crystal  space group  system  functional  local magnetic moment on the B atom in charge state +4, within its PAW sphere [μB]  local magnetic moment on the B atom in charge state +2, within its PAW sphere [μB]
rutile GeO2  P42/mnm  B at the O position  r²SCAN  0.00  0.05